First-principles data

Crystal	Space group	System	Functional	Remark	Result
ZrSiC2	R3m	+4.5% equibiaxial strain in (0001), other strain components zero	PET-OMat-S (machine-learned potential)	without LO-TO splitting	highest optical phonon frequency at Γ 683 cm-1
CsW3O9 (cesium tungsten oxide)	P6/mmm	10 GPa	PET-OMat-S (machine-learned potential)	-	volume 13.9 Å³/atom
Li3Co2NiO6 (lithium cobalt nickel oxide)	C2/m	+1.6% equibiaxial strain in (001), other strain components zero	PBEsol	-	spin polarisation near the Fermi level 36.63 %; maximum spin magnetic moment on a single atom 0.841 μB; strain energy 3.928 meV/atom; mean in-plane normal stress in the tension-positive convention 5.320 GPa
Cr2WMoN4 (chromium tungsten molybdenum nitride)	P3m1	under biaxial strain of -1% in the (0001) plane	PBE	-	cell parameter a 2.771 Å; unit-cell edge length c 10.95 Å; crystallographic density Dx 10.03 g/cm³; avg. NN distance rNN 2.079 Å; shortest W–neighbor distance in the first coordination shell 2.114 Å; maximum first-shell W–neighbour separation r_max 2.117 Å